DFT results

According to RPBE//r²SCAN+rVV10, the reaction Br* + H* → HBr(g) (recombinative desorption) at the two atoms of the upper terrace's last dimer (Si-Br and Ge-H) on otherwise H-covered Si(001)-2×1 with rebonded SB steps (4.73 nm² cell) (remark: r2SCAN+rVV10 missed its lab check on barriers; a lower path may exist; no saddle was found) has an activation barrier of 2.10 eV.